Simulation summary

Formula; Space group; Case; Method; Remark; Result
the reaction H2* + I* → HI* + H* on Al-terminated Al3Ta(110) precovered with 6.5 I per nm²; -; 1.4 nm² cell; optB88-vdW//rev-vdW-DF2; "not checked against measurements; the layer rearranges into a higher form than its reference, and a lower one may exist; an adsorbed state may be short-lived; the surface itself rearranges; the layer rearranges into a lower form than its reference; the layer has a lower arrangement that the search missed"; energy change of the surface reaction, each species adsorbed on its own -0.01 eV
3C-SiC; F-43m; Co on Si's site, net spin 1 μB at charge 0 and 2 μB at charge -1, in a metastable form at charge -1; HSE06 hybrid DFT; such values missed their lab check; "Franck–Condon energy EFC in final charge state 0, from the ground-state geometry of initial charge state -1 0.32 eV; Huang–Rhys S of the final charge state 0 after a vertical transition at the geometry of charge state -1 4.8; effective phonon energy ħΩ in charge state 0, along the 0/-1 configuration coordinate 57 meV; Franck–Condon energy EFC in final charge state -1, from the ground-state geometry of initial charge state 0 0.35 eV; Huang–Rhys S of the final charge state -1 after a vertical transition at the geometry of charge state 0 5.1; effective phonon energy ħΩ in charge state -1, along the 0/-1 configuration coordinate 62 meV"
α-cristobalite SiO2(101) with 4.9 single silanols per nm²; -; "band of the Si-O stretch of OH bonded to Si (mixed with the bend of OH bonded to Si; motion of the slab's own bonds; the lower in wavenumber of 2 such; one mode per cell) at the reacting site after the step O-H* + Hf(MeCp)2Me(OMe) → O-Hf(MeCp)2Me* + MeOH, 1.6 nm² cell"; rev-vdW-DF2; "such values missed their lab check in r2SCAN+rVV10; the product may have lower forms"; wave number (harmonic) 896 cm⁻¹
a-In-Zn-O (cation ratio In:Zn = 1:5); -; "Zn atom (neighbours O at 1.89, 1.90, 1.91 and 2.26 Å; nearest metal Zn at 2.89 Å; 2.17 Å from the defect) at interstitial H (charge +1; as a hydroxyl; nearest metals Zn at 2.2 Å, Zn at 2.4 Å, Zn at 2.4 Å, Zn at 2.7 Å and In at 2.7 Å)"; r2SCAN meta-GGA; "not checked against measurements; a learned potential made the glass; includes a lasting rearrangement of the glass; without the cell's charged background, about 0.2 eV higher per unit of positive charge; with the core hole its sign may differ"; "Zn 1s binding energy shift without final-state effects, relative to the Zn average in the defect-free film 0.46 eV; initial-state Zn 1s core-level binding energy shift relative to the same atom in the defect-free structure 0.87 eV"
a-Ga-Zn-O (cation ratio Ga:Zn = 5:1); -; "Ga atom (neighbours O at 1.87, 1.88, 1.90 and 1.92 Å; nearest metal Ga at 2.94 Å; 2.16 Å from the defect) at an O vacancy (charge +2; the missing O was bonded to 3 Ga; nearest metals Ga at 1.9 Å, Ga at 2.2 Å, Ga at 2.3 Å, Ga at 3.0 Å and Ga at 3.5 Å)"; r2SCAN meta-GGA; "not checked against measurements; a learned potential made the glass; without the cell's charged background, about 0.2 eV higher per unit of positive charge; with the core hole its sign may differ"; "Ga 1s binding energy shift without final-state effects, relative to the Ga average in the defect-free film 0.58 eV; initial-state Ga 1s core-level binding energy shift relative to the same atom in the defect-free structure 0.56 eV"
zircon (ZrSiO₄); -; N_{O} center, charge +2, spin 1/2, about C1 symmetry, nucleus: Si with 3 O at 1.59 to 1.60 Å and 1 N at 1.83 Å, 1.83 Å from the atom with the most spin; DD-PBE0 on HSE06 geometries; a lower, rearranged state exists; net spin within the atom's Voronoi cell 0.000 electrons
amorphous In-Ga-Zn oxide (In:Ga:Zn = 1:1:4); -; Ga atom (bonded to 4 O at 1.84 to 1.92 Å), defect-free, quenched sample 5; LAK on r²SCAN geometries; "such values missed their lab check; a learned potential made the glass"; ⁷¹Ga QCC (C_Q) -14.5 MHz
wurtzite AlN; P63mc; Mg on Al's site next to interstitial H, charge +1, spin 1/2, about Cs symmetry, nucleus: Al with 4 N at 1.87 to 1.91 Å, 1.91 Å from the atom with the most spin, mean of 2 alike; r²SCAN on HSE06 geometries; the isotropic part lacks core polarization; "²⁷Al Fermi contact coupling A_iso -20.8 MHz; ²⁷Al anisotropic hyperfine constant b (A∥ = a + 2b) 0.54 MHz"
diamond-cubic Ge; Fd-3m; S on Ge's site next to Si on Ge's site, at the measured lattice, charge +1, spin 1/2, about Cs symmetry, nucleus: Ge with 4 Ge at 2.44 to 2.45 Å, 3.92 Å from the atom with the most spin; HSE06 hybrid DFT; the isotropic part lacks core polarization; "principal HFCC A(⁷³Ge), smallest in magnitude -16.6 MHz; ⁷³Ge principal hyperfine coupling constant of intermediate magnitude -17.3 MHz; germanium-73 hyperfine interaction along the principal axis of strongest coupling -21.8 MHz"
CoSi2; Fm-3m; randomly placed F atoms on Co sites, 2.9 per 100 lattice sites, or 9% of the Co sites; DFT (PBEsol); "many defects may have changed form on relaxing; not fully relaxed"; density of states at the Fermi level 0.28 states/(eV atom)
Cl-terminated Si₀.₅Ge₀.₅(100)-(2×1) with one Cl per dimer atom; -; "etch step (*Si)2SiCl2 + Cl2(g) → (*Si)SiCl3 + *SiCl (Cl2 breaking the Si-Si back bond; once the site has reacted with 1 Cl2), at the Si that starts bonded to Cl at 2.04, Cl at 2.06, Si at 2.33 and Si at 2.33 Å, whose 2.33 Å bond breaks, 1.22 nm² cell"; rev-vdW-DF2//r²SCAN+rVV10; "not checked against measurements; includes the strain of a crowded layer; one random arrangement of the alloy"; "pre-reaction adsorption energy (negative = favorable) -0.20 eV; reaction energy from separated reactants to product -2.43 eV"
amorphous In-Zn oxide (In:Zn = 5:1); -; "Zn atom (neighbours O at 1.96, 2.05, 2.12 and 2.30 Å; H at 1.74 Å; nearest metal Zn at 2.82 Å; 1.74 Å from the defect) at an O vacancy holding one H (charge +1; as H on metal; the missing O was bonded to 2 In and 1 Zn; nearest metals Zn at 1.9 Å, In at 2.2 Å, In at 2.5 Å, Zn at 3.2 Å and In at 3.2 Å)"; r2SCAN meta-GGA; "such values missed their lab check; a learned potential made the glass"; "C_Q (e²qQ/h) of ⁶⁷Zn -12.6 MHz; electric-field-gradient (EFG) asymmetry η 0.50"
corundum (aluminum oxide); -; La_{Al}-Zr_{Al} complex, charge +2, spin 1/2, about C1 symmetry, nucleus: La with 11 O at 2.13 to 3.07 Å, part of the defect, 4.13 Å from the atom with the most spin; PBEsol on HSE06 geometries; the isotropic part lacks core polarization; "¹³⁹La Fermi contact hyperfine coupling -14.9 MHz; ¹³⁹La dipolar hyperfine term A_dip (A∥ = A_iso + 2A_dip) 66.0 MHz"
rock-salt CaO supercell with 4 of its 16 Ca atoms replaced by Sr; -; one quasi-random cell, stress-free, space group Fmm2, pseudocubic axes a ≤ b ≤ c; DFT-LDA; the same calculation in r2SCAN+rVV10 missed its lab check; "polar soft-mode frequency ωSM along a 224 cm⁻¹; soft-mode wavenumber along b 224 cm⁻¹; frequency of the c-polarised soft phonon 225 cm⁻¹; Δε_soft/ε_ion along a 0.21; relative contribution of the soft mode to the lattice dielectric constant along b 0.21; soft-mode fraction of the ionic dielectric constant along c 0.56"
TaHCl₄ + SiH₄ → TaH₂Cl₃ + SiH₃Cl (gas-phase ligand exchange); -; -; r²SCAN-D4//ωB97X-D3(BJ); not checked against measurements; ΔH of reaction at 298 K 64.3 kJ mol⁻¹
amorphous InGaZnO_x (In/Ga/Zn molar ratio 2/3/1); -; "O atom (bonded to 1 In, 1 Ga and 1 Zn; to 2 In, 1 Ga and 1 Zn without the defect; 1.90 Å from the defect) at an O vacancy (charge +2; the missing O was bonded to 2 In, 1 Ga and 1 Zn; nearest metals In at 2.0 Å, Zn at 2.0 Å, In at 2.4 Å, Ga at 2.6 Å and Ga at 3.6 Å)"; HSE06 on r²SCAN geometries; "such values missed their lab check; a learned potential made the glass"; ¹⁷O QCC (C_Q) 4.08 MHz